How well do first-principles methods describe DyNi4B (P6/mmm)?

Lattice constant a: calculated: DFT (PBE) 4.962 Å | measured: 4.986 Å (298 K); 5 Å (298 K)
Lattice constant c: calculated: DFT (PBE) 6.944 Å | measured: 6.95 Å (298 K); 6.966 Å (298 K)